Computed values

r2SCAN gives Li4RaN2 (space group I4_1/amd, No. 141) a volume of 15.4 Å³/atom. r2SCAN predicts that PdAl4Ge (space group I41/amd) has a volume of 17.8 Å³/atom.